Simulation summary

According to RPBE-D3//r2SCAN+rVV10, adsorbed ZrCl₄ on amorphous HfO₂ at an OH coverage of 6.7 groups per nm² (not dissociated, surface concentration 0.84E14 cm-2) (remark: not checked against measurements; one small patch, and a learned potential made the glass; a bond of the surface opens) has an adsorption energy (negative if bound) of -1.97 eV.

At the optB88-vdW//rev-vdW-DF2 level, the reaction RhF6(g) + 2 NH3(g) → Rh(s) + N2(g) + 6 HF(g) (remark: this method missed its lab check, putting depositions too far uphill) shows an electronic reaction energy of -5.39 eV, a reaction free energy with each gas at 1 bar (200 °C) of -8.30 eV, a reaction free energy with each gas at 1 bar (300 °C) of -8.85 eV and a reaction free energy with each gas at 1 bar (400 °C) of -9.41 eV.